Simulation summary

orthorhombic Nb8BaO14 (Pbam, #55), temperature: 300 K
functional: r²SCAN
lattice thermal conductivity along the a axis within a single 100 nm grain: 2.9 W/m-K
lattice thermal conductivity along the b axis within a single 100 nm grain: 3.8 W/m-K
intragranular κ_lat along the c axis (grain size 100 nm): 4.8 W/m-K

tetragonal FeMnSbO6 (P4_2nm, #102), temperature: 300 K
functional: r2SCAN+U
lattice thermal conductivity along the a axis within a single 100 nm grain: 12 W/m-K
lattice thermal conductivity along the b axis within a single 100 nm grain: 12 W/m-K
intragranular κ_lat along the c axis (grain size 100 nm): 13 W/m-K

CaMg3Si4O12 (C2), at 600 K
functional: r²SCAN
lattice thermal conductivity along the a axis within a single 100 nm grain: 2.5 W/m-K
lattice thermal conductivity along the b axis within a single 100 nm grain: 2.1 W/m-K
intragranular κ_lat along the c axis (grain size 100 nm): 4.5 W/m-K

monoclinic GaBa2LiS4 (P2_1/m, #11), temperature: 300 K
functional: r2SCAN+rVV10
lattice thermal conductivity along the a axis within a single 100 nm grain: 0.73 W/m-K
lattice thermal conductivity along the b axis within a single 100 nm grain: 0.83 W/m-K
intragranular κ_lat along the c axis (grain size 100 nm): 0.95 W/m-K

rhombohedral RuSr3O6 (R-3, #148), temperature: 300 K
functional: r²SCAN
lattice thermal conductivity along the a axis within a single 100 nm grain: 3.1 W/m-K
lattice thermal conductivity along the b axis within a single 100 nm grain: 3.1 W/m-K
intragranular κ_lat along the c axis (grain size 100 nm): 2.5 W/m-K

hexagonal SnCuLa3S7 (P6_3, #173), temperature: 600 K
functional: r²SCAN
lattice thermal conductivity along the a axis within a single 100 nm grain: 0.77 W/m-K
lattice thermal conductivity along the b axis within a single 100 nm grain: 0.77 W/m-K
intragranular κ_lat along the c axis (grain size 100 nm): 0.86 W/m-K

tetragonal ordered Mg0.8Cd0.2S (I-4m2, #119), temperature: 300 K
functional: r²SCAN
lattice thermal conductivity along the a axis within a single 100 nm grain: 9.8 W/m-K
lattice thermal conductivity along the b axis within a single 100 nm grain: 9.8 W/m-K
intragranular κ_lat along the c axis (grain size 100 nm): 1.8 W/m-K

trigonal PtBaGeO6 (P312, #149), temperature: 600 K
functional: r²SCAN
lattice thermal conductivity along the a axis within a single 100 nm grain: 2.4 W/m-K
lattice thermal conductivity along the b axis within a single 100 nm grain: 2.4 W/m-K
intragranular κ_lat along the c axis (grain size 100 nm): 1.2 W/m-K